Calculated properties

- cubic ZrIn6 [#225], neutral Va_{In}, 28-atom cell: HSE06 near-Fermi-level density of states (DOS, window half-width ≈ 0.4 eV) 0.438 states/eV per atom